{"compound": "Lu9ZnGa2", "space_group": "No. 65", "method": "HISS", "calculated band gap [eV]": 0.00}